First-principles data

cubic yttrium sesquioxide, complex of a H interstitial and a substitutional Si impurity at the Y site, charge +2, on the Y site with 6 O at 2.25 to 2.33 Å, atom: Y with 6 O at 2.22 to 2.45 Å and 1 H at 2.33 Å, 2.3 Å from the defect
functional: HSE06 ΔSCF on r2SCAN geometries
remark: such values missed their lab check, which had only other elements
core-level Y 3d binding-energy shift (relative to the same site in the perfect crystal): 0.81 eV
core-level Y 3d binding-energy shift (relative to the mean over Y's sites in the perfect crystal): 0.78 eV